Computed values

r²SCAN+rVV10 predicts that the reaction Si-H* + InEt3 → Si-InEt2* + C2H6 (ligand exchange on a hydrogen-ended surface) on Si(100)-(2×1), with one H on each dimer atom (1.18 nm² cell) has a H-C distance at the transition state (a bond that the reaction forms) of 1.61 Å, a In-Si distance at the transition state (a bond that the reaction forms) of 2.97 Å, a Si-H distance at the transition state (a bond that the reaction breaks) of 1.81 Å, a In-C distance at the transition state (a bond that the reaction breaks) of 2.44 Å and a lower bound on the transition state's imaginary frequency of 1121 cm-1.